Within r2SCAN meta-GGA, orthorhombic Ga₃BP₃Sb [No. 38] (keeping the Al₃BP₃Sb lattice) (remark: doubtful) is found to have a direction-averaged optical dielectric constant of 10.70 and a polarization-averaged long-wavelength refractive index of 3.272.
Within HSE06 hybrid DFT, rhombohedral KLu₂NbO₆ [No. 146] (remark: doubtful) is found to have a m_e* of 3.53 mₑ.
CoSi [P63/mmc] was studied in DFT (PBEsol), where its mean atomic volume equals 12 Å³ per atom.
Within WC, tetragonal TbSH [No. 129] is found to have a net magnetization of 2.0 μ_B/atom.
orthorhombic RbCsAuBi [No. 40] was studied in r2SCAN+D3(BJ)-ATM (remark: doubtful), where its m_h* (harmonic average over directions) equals 1.599 mₑ.
Rh2PtCu3 [Amm2] was studied in r2SCAN meta-GGA, where its lowest zone-center optical phonon frequency (negative if imaginary) equals 112.0 cm-1.
cubic Mo₆GaSi [No. 200] was studied in DFT (PBEsol), where its ρ(300 K) equals 18 μΩ·cm.
Within SevenNet-0 (machine-learned potential), tetragonal Ta₂AgAl₅ [No. 123] is found to have a mean atomic volume of 16 Å³ per atom.
η-Mn3N2 [I4/mmm] (+3% biaxial strain in the (001) plane, other dimensions held) was studied in r2SCAN meta-GGA, where its net magnetization equals 0.0 μ_B/atom.
Within r2SCAN+D3(BJ), orthorhombic MgCdZnTe₃ [No. 44] (remark: doubtful: it includes the strain energy of another functional's geometry) is found to have an E_f of -0.7 eV per atom.
Within DFT-LDA, MoSi2-type Au₂Al [No. 139] (-1% equibiaxial strain in (001)) is found to have a mean atomic volume of 16 Å³ per atom.
Within rVV10, BSH [P21/m] is found to have a mean atomic volume of 13 Å³ per atom.
rhombohedral BaPtGa₂ [No. 166] was studied in DFT (PBEsol), where its lowest zone-center optical phonon frequency (negative if imaginary) equals 60.09 cm-1, its ab-plane electron-phonon resistivity at 300 K equals 44.36 μΩ·cm, its c-axis resistivity due to electron-phonon scattering at 300 K equals 176.6 μΩ·cm, its electron-phonon coupling constant λ equals 1.304 and its electron MFP at 300 K equals 2.284 nm.
Within r2SCAN+SOC, tetragonal Sc₄ZrRh [No. 123] is found to have a mean atomic volume of 22 Å³ per atom.
tetragonal LiAgMoO₄ [No. 82] was studied in BEEF-vdW (remark: without LO-TO splitting), where its highest phonon wavenumber at q = 0 (without LO–TO splitting) equals 850 cm-1.
rock-salt GeC [Fm-3m] was studied in r2SCAN meta-GGA, where its average DOS within approximately ±0.2 eV of the Fermi level equals 0.394 states/eV per atom, its Fermi velocity averaged over the Fermi surface equals 7.146 10⁵ m/s and its relative total energy (R3m phase taken as zero) equals 939.8 meV per atom.
Within PET-OMAD-S (machine-learned potential), NiAlGe [F-43m] (at 8 GPa) (remark: without LO-TO splitting) is found to have a highest phonon wavenumber at q = 0 (without LO–TO splitting) of 328 cm-1.
Within HSE06 hybrid DFT, Co4ZrTaSi4 [Cmmm] (+1.6% biaxial strain in the (001) plane, other dimensions held) is found to have an average DOS within approximately ±0.2 eV of the Fermi level of 0.300 states/eV per atom, a strain energy E_s of 10.83 meV per atom and a mean in-plane stress σ_∥ (positive = tensile) of 8.182 GPa.
trigonal Hf₃MoAl₂ [No. 164] was studied in MACE-MPA-0 (machine-learned potential) (remark: without LO-TO splitting), where its highest phonon wavenumber at q = 0 (without LO–TO splitting) equals 286 cm-1.
Within r2SCAN meta-GGA, rhombohedral Ga₄AlP₂As₃ [No. 160] is found to have a mean atomic volume of 22 Å³ per atom.
rhombohedral Sc₂SeTe [No. 166] was studied in DFT (PBEsol), where its C13 equals 59.45 GPa, its C33 equals 124.2 GPa, its C44 equals 60.51 GPa, its direction-averaged Drude plasma frequency equals 3.125 eV, its ab-plane unscreened plasma frequency equals 3.594 eV and its Drude plasma energy ħω_p along the c axis equals 1.861 eV.
Mg2AsN3 [Cmc21] was studied in DFT (PBEsol), where its m_h* (harmonic average over directions) equals 1.287 mₑ, its arithmetic mean of the Voigt and Reuss shear moduli equals 70.12 GPa, its E_VRH equals 179.7 GPa, its highest Γ-point phonon frequency of the simulation cell equals 823.0 cm-1, its Poisson's ratio (Voigt–Reuss–Hill average) equals 0.281 and its longitudinal sound velocity v_l (polycrystalline) equals 7.789 km s⁻¹.
Ca2Ti2SnO8 [C2/m] was studied in r2SCAN meta-GGA, where its mean atomic volume equals 13 Å³ per atom.
hexagonal SrSn₅ [No. 191] was studied in PET-OMAD-S (machine-learned potential), where its bulk modulus B_0 equals 42 GPa.
Within r2SCAN meta-GGA, tetragonal RbP₃ [No. 140] is found to have a static dielectric constant of 7.
trigonal Mg₂Rh [No. 164] was studied in MS1, where its average DOS within approximately ±0.2 eV of the Fermi level equals 0.437 states/eV per atom.
trigonal Sc₂H₂ClBr₃ [No. 156] was studied in HSE06+D3, where its calculated band gap equals 3.8 eV.
SrPdO3 [C2/m] was studied in r2SCAN meta-GGA, where its calculated minimum direct band gap equals 2.001 eV.
Within MACE-MPA-0 (machine-learned potential), tetragonal BaLuTe₂ [No. 123] is found to have an arithmetic mean of the Voigt and Reuss shear moduli of 19.40 GPa, an E_VRH of 50.16 GPa, a C11 of 64.53 GPa, a C12 of 47.01 GPa, a C13 of 8.12 GPa and a C33 of 107.0 GPa.
rhombohedral ScInN [No. 166] was studied in DFT (PBEsol), where its average DOS within approximately ±0.2 eV of the Fermi level equals 0.294 states/eV per atom, its arithmetic mean of the Voigt and Reuss shear moduli equals 12.68 GPa, its E_VRH equals 35.42 GPa, its C11 equals 135.4 GPa, its C12 equals 113.1 GPa and its C13 equals 22.73 GPa.
rhombohedral Sn₆CSi₃ [No. 160] was studied in r2SCAN meta-GGA, where its C12 equals 31.61 GPa and its C13 equals 2.71 GPa.
HfSiC2 [Pmc21] was studied in DFT-LDA (remark: doubtful: it includes the strain energy of another functional's geometry), where its E_f equals -0.1 eV per atom.